Calculated properties

DFT-LDA run on In3P2As in Imm2 (remark: doubtful: the gap is so narrow that the bands may be inverted) finished: orientationally averaged effective hole mass (harmonic average) = 0.063 m₀